interstitial-type O defect near the boundary of non-crystalline Al2O3 on non-crystalline SiO2 (in a-SiO2, 5.6 Å from interface 1, nearest neighbours 1 O + 1 Si (q = +1) and 2 Si (q = -2)) was studied in DFT-HSE06 (remark: one site in one model; a metastable level; not converged with the cell's size; this method missed its lab check; includes rebonding), where its vertical level above valence band of amorphous Al2O3 (charge -2 to -1) equals 1.11 eV, its relaxation energy after the vertical transition (charge -2 to -1) equals 1.90 eV and its mass-weighted displacement ΔQ between the charge states (-1/-2) equals 9.8 amu^½ Å.